First-principles data

When a vacuum-separated HfO<sub>2</sub> (100) slab containing 6 cation planes and constructed from the non-centrosymmetric orthorhombic structure (space group Pca2_1) (polar axis c, 1×2 cell, bare, doped with 1 N for O and 1 F for O per 51 Å² cell, dopants in the outermost cation layer) is calculated with r2SCAN on r2SCAN+rVV10 geometries (remark: not checked against measurements), the solution energy of nitrogen for host + HF + NH<sub>3</sub> → N-doped host + H<sub>2</sub>O is 1.140 eV per N and the change in E<sub>vac</sub>(dopant side) − E<sub>vac</sub>(far side) due to doping is -0.49 eV.